HSE06 hybrid DFT gives Mo2NbO8 (C2/m, no. 12) a calculated Eg of 0.00 eV. DFT (PBEsol) gives In3GaAl6As6Sb4 (C2) (+2% uniaxial strain along [100]) a me* of 0.05 m_e.